Computed values

1. amorphous InGaZnO4 (cooled at 3 K/ps), Zn atom (neighbours O at 1.97, 2.02, 2.04 and 2.06 Å; nearest metal Zn at 2.80 Å; 4.6 Å from the defect) at an O vacancy (charge +1; the missing O was bonded to 1 Ga and 3 Zn; nearest metals Ga at 1.8 Å, Zn at 2.1 Å, Zn at 2.9 Å, Zn at 3.1 Å and Ga at 3.3 Å): r2SCAN meta-GGA (remark: not checked against measurements; a learned potential made the glass; it may ionize in a larger cell; the isotropic part lacks core polarization; this form is never the stable one in HSE06) contact hyperfine coupling to the Zn-67 nucleus 16.0 MHz, principal ⁶⁷Zn hyperfine coupling constant of smallest magnitude 15.2 MHz, intermediate-magnitude ⁶⁷Zn A-tensor principal component 15.6 MHz, principal value of A(⁶⁷Zn) with the largest magnitude 17.2 MHz
2. freestanding (001)-oriented HfO2 thin film 6 cation layers thick, cut from the ferroelectric orthorhombic Pca2_1 phase, polar axis along c, 3 H2O adsorbed on each surface and 1 H⁺ transferred from the positive to the negative surface per 26 Å² cell: r2SCAN+rVV10 (remark: not checked against measurements; some molecules are loosely bound and turn easily; sensitive to the arrangement of H) vacuum level on the side the polarization points toward minus that on the opposite side 1.11 eV
3. silanol-terminated SiO2(101) in the α-cristobalite structure, αOH = 4.9 OH/nm² (single silanols only), reaction O-SiMe3* + ZnEt2 → O-ZnEt* + SiMe3Et (inhibitor's displacement; following O-H* + SiMe3(NMe2) → O-SiMe3* + HNMe2; the grafted Si is bonded to one O of the surface), cell cross-section 1.63 nm² parallel to the surface: r2SCAN+rVV10 (remark: not checked against measurements) activation barrier relative to the adsorbed state 1.90 eV, apparent activation energy (TS relative to the separated reactants) 1.15 eV, reverse reaction barrier relative to the adsorbed product state 1.67 eV, overall kinetic barrier for reaction and desorption (largest cumulative climb between any state and a later one) 1.90 eV
4. amorphous multicomponent oxide with In, Ga and Zn cations in a mole ratio of 1:1:4, O atom (bonded to 1 In and 3 Zn; 3.00 Å from the defect) at an O vacancy (charge 0; the missing O was bonded to 4 Zn; nearest metals Zn at 1.5 Å, Zn at 1.8 Å, Zn at 1.9 Å, Zn at 2.8 Å and Zn at 3.3 Å): r2SCAN meta-GGA (remark: not checked against measurements; a learned potential made the glass; with the core hole its sign may differ) initial-state contribution to the O 1s binding energy shift from the average over O atoms in the defect-free film -0.46 eV, ΔEB(O 1s, initial state) with respect to the same site in the defect-free cell -0.06 eV